First-principles data

At the r2SCAN+rVV10 level, the band of the bend of OH bonded to Si (mixed with the Si-O stretch of OH bonded to Si; motion of the slab's own bonds; the lower in wavenumber of 2 such; one mode per cell) at the reacting site before the step O-H* + SiPh(OMe)3 → O-SiPh(OMe)2* + MeOH on amorphous SiO2 with 4.1 OH per nm² (1.5 nm² cell) (remark: not checked against measurements; one small patch, and a learned potential made the glass; less sure, as it couples to atoms that were held) shows an infrared intensity (per cell, field normal to the surface) of 20 km/mol. According to PBEsol, the band of the antisymmetric B-H stretch of BH2 bonded to two Ge (one mode per cell) at the reacting site after the step BH3(g) → BH2* + H* (at the two atoms of one dimer (bare Ge and bare Ge)) on clean Si(001)-(2×1) surface (lateral cell size 2.4 nm²) (remark: not checked against measurements; the product may have lower forms) has an infrared intensity (per cell, field normal to the surface) of 0.0 km/mol.